Computed values

According to RPBE//r²SCAN+rVV10, the reaction Mg* + 2 HCl(g) + 2 PEt3(g) → Mg vacancy holding 2 H + MgCl2(PEt3)2(g) at a top Mg atom (originally bonded to 5 O) on bare MgO(100) (1.41 nm² cell) (remark: not checked against measurements) has a total reaction energy per atom removed of -0.66 eV.

According to HSE06-D3(BJ)//r²SCAN+rVV10, the reaction Hf* + 4 F* + 2 Hdmae(g) → Hf vacancy + HfF2(dmae)2(g) + 2 HF(g) (dmae = 2-dimethylaminoethoxide) at a top Hf atom (originally bonded to 6 F; already out on the surface, 6.3 Å from its lattice site) on F-terminated m-HfO2(-111) (18.3 F nm⁻²) (1.31 nm² supercell with the surface rebuilt) (remark: r2SCAN+rVV10 missed its lab check on which materials etch; the last uptake includes an O atom's return to its site; the surface has many rebuilt forms, and lower ones may exist; the surface is metastable, as it has a lower form) has a total reaction energy per atom removed of 2.18 eV.

According to RPBE//r²SCAN+rVV10, the etch reaction CdF2(s) + pyridine(g) → CdF2(py)(g) (py = pyridine) of bulk CdF2 in Fm-3m (remark: only r2SCAN+rVV10 has a lab check's verdict) has a total reaction energy per atom removed of 0.88 eV.

According to ωB97M-V//r²SCAN+rVV10, the etch reaction AlF3(s) + 3 CF3COOH(g) → Al(CF3COO)3(g) + 3 HF(g) of bulk AlF3 in R-3c (remark: only r2SCAN+rVV10 has a lab check's verdict) has a total reaction energy per atom removed of 3.21 eV.

At the r²SCAN+rVV10 level, the reaction Zr* + 4 F* + 3 C2H6(g) → Zr vacancy + ZrF(C2H5)3(g) + 3 HF(g) at a top Zr atom (originally bonded to 6 F) on (-111) face of β-ZrF4 (1.80 nm² surface cell) (remark: this method missed its lab check on which materials etch) shows a total reaction energy per atom removed of 10.34 eV.

According to rev-vdW-DF2//r²SCAN+rVV10, the reaction Sr* + 2 F* + 2 C2H6(g) → Sr vacancy + Sr(C2H5)2(g) + 2 HF(g) at a top Sr atom (originally bonded to 7 F) on (111) surface of SrF2 (1.29 nm² surface cell) (remark: r2SCAN+rVV10 missed its lab check on which materials etch) has a total reaction energy per atom removed of 11.89 eV.

According to rev-vdW-DF2//r²SCAN+rVV10, the reaction Al* + 3 F* + CH3OH(g) → Al vacancy + AlF2(OCH3)(g) + HF(g) at a top Al atom (originally bonded to 3 F and 3 O) on fluorinated α-Al2O3(0001), with 10.2 F per nm² (in a rebuilt form of the surface, 1.37 nm² cell) (remark: r2SCAN+rVV10 missed its lab check on which materials etch; the surface has many rebuilt forms, and lower ones may exist) has a total reaction energy per atom removed of 4.54 eV.

According to RPBE//r²SCAN+rVV10, the reaction La* + 3 Htfac(g) → La vacancy holding 3 H + La(tfac)3(g) (tfac = trifluoroacetylacetonate) at a top La atom (originally bonded to 6 O) on clean (0001) face of hexagonal-phase La2O3 (1.20 nm² surface cell) (remark: r2SCAN+rVV10 missed its lab check on which materials etch) has a total reaction energy per atom removed of -2.22 eV.